Simulation summary

Pd interstitial in a-MoN, relaxed from the largest voids, mean over sites by DFT (r2SCAN) (remark: a learned potential made the glass) -> QTAIM charge of Pd at the saddle point of the hop with the smallest migration barrier 0.06 e, QTAIM atomic volume of Pd at the saddle point of the hop with the smallest migration barrier 15.9 Å3, local magnetic moment of Pd at the transition state of the lowest-barrier jump 0 μB, distance between Pd and the closest neighboring atom at the saddle point of the lowest-barrier jump 2.06 Å
ZrSi2 [Cmcm, No. 63], vacancy-mediated migration of Pd, on Si's site, paired with a vacancy of Si, axes c < a < b by DFT (r2SCAN) -> net atomic charge of Pd from Bader analysis, lowest-energy state -0.81 e, local magnetic moment on Pd in the most stable configuration 0 μB, ground-state relaxation volume -3.1 Å3, shortest Pd-Si distance in the lowest-energy state 2.55 Å, shortest Pd-Zr distance in the lowest-energy state 2.88 Å
pristine Pd(111), surface Pd atom (bonded to H and 9 Pd; level with the adsorbate-free surface's top heavy atom; one of 8 alike) beside reacted Si2H6 (split into 2 × SiH (on Pd) and 4 × H (on Pd)), coverage 0.95 per nm² by r²SCAN on r²SCAN+rVV10 geometries (remark: other products may be lower) -> ground-state Bader charge of Pd 0.00 e, final-state partial charge on Pd from Bader analysis, including the charge of the core hole 0.18 e, spread of the Pd 3d5/2 initial-state shifts across like atoms (highest minus lowest) 0.09 eV
amorphous TaB2 with one Ta atom replaced by Pd, mean over sites by DFT (r2SCAN) (remark: a learned potential made the glass) -> q_Bader(Pd) -0.26 e, volume assigned to palladium by Bader partitioning of the charge density 14.9 Å3, magnetic moment on Pd 0 μB, d_min(Pd–X), X = any neighbouring atom 2.13 Å